transition-state theory on r²SCAN+rVV10 predicts that one CO molecule in low-density amorphous SiO2 (at the bottleneck of one simulation cell, within a ring of 8 Si and 8 O, centered 2.76 Å from the nearest atom of the unperturbed glass, shortest contact C···O 2.85 Å) (remark: not checked against measurements; the glass is a bond-switching model; uncertain by an order of magnitude or more; a real film may be far more permeable) has a log10 of that cell's dilute-gas permeability in mol/(m s Pa) at 25 °C of -12.8, a log10 of that cell's dilute-gas permeability in mol/(m s Pa) at 200 °C of -13.3, a log10 of that cell's dilute-gas permeability in mol/(m s Pa) at 400 °C of -13.5 and a log10 of that cell's dilute-gas permeability in mol/(m s Pa) at 900 °C of -13.6.